DFT results

1. ErK3O8V2 in P-3m1, #164: TASK calculated electronic gap between occupied and empty levels 2.568 eV
2. AsGa6In2Sb7 in P1, #1, Mg dopant on an In site (site 2 of 2), substituted fraction x = 1/6: HSE06 calculated electronic gap between occupied and empty levels 0.000 eV
3. TiSnSe4 in P-3m1, Sb substituting for Ti, 1 in 6: r²SCAN+D3(BJ) calculated electronic gap between occupied and empty levels 0.000 eV
4. As4GaIn3 in P-4m2, #115, Zn dopant on an In site (site 3 of 3), substituted fraction x = 1/12: r²SCAN+D3(BJ) calculated electronic gap between occupied and empty levels 0.000 eV
5. wolframite-type zinc tungstate, Si dopant on an O site (3-fold site), substituted fraction x = 1/16: PBEsol calculated electronic gap between occupied and empty levels 0.922 eV
6. Ba2GaLiS4 in P21/m, #11, As dopant on a S site (site 1 of 3), substituted fraction x = 1/16: r²SCAN+D3(BJ) calculated electronic gap between occupied and empty levels 0.752 eV
7. AlGa6N7 in I-4m2, #119, C dopant on a N site (site 2 of 4), dopant: C, 7.14%: HSE06 calculated electronic gap between occupied and empty levels 0.000 eV
8. gamma-magnesium orthogermanate, Si dopant on an O site, substituted fraction x = 1/32: r²SCAN+rVV10 calculated electronic gap between occupied and empty levels 0.952 eV